First-principles data

VFeNi6 (Cmmm) / DFT (PBE) / total magnetic moment per atom 0.59 μ_B/atom